{"compound": "AgMnAs", "space_group": "P4/nmm", "method": "r²SCAN+rVV10, averaged at 300 K", "average hole effective mass [m_0]": 1.11}
{"compound": "GaBeBO₄", "space_group": "I4̄", "method": "a calculation of effective masses (r²SCAN on HSE06's structure, without spin-orbit coupling)", "average hole effective mass [m_0]": 3.31, "electron effective mass for density of states calculations [m_0]": 0.52, "smallest principal value of the conduction-band effective mass tensor [m_0]": 0.53, "m*e along the heaviest axis [m_0]": 0.53, "CB to CB+1 separation ΔE at the CBM k-point [eV]": 2.46, "m*_DOS,h [m_0]": 8.38}